DFT results

Calculations on the (010) surface of ZrMoN2 [Pnma] (7.6 Å film) with vdW-DF3-opt2 (remark: doubtful: it includes the strain energy of another functional's geometry) yield a specific surface energy of 2.60 J m-2.
With DFT (PBEsol), we obtain for a Sn2Al3FeY3(10-10) slab [P-62m] (12.4 Å film) a specific surface energy of 1.21 J m-2.